crystal	symmetry	system	functional	result
monoclinic Ca₄Sn₂SeO₇	Pm	-	PBEsol	mean atomic volume 14.4 Å3/atom
tetragonal AuCuIn₄	P4/mmm	(110) in-plane biaxial strain of -0.5%	PBEsol	lowest Γ-point phonon frequency excluding acoustic modes (imaginary reported as negative) 65.55 cm^-1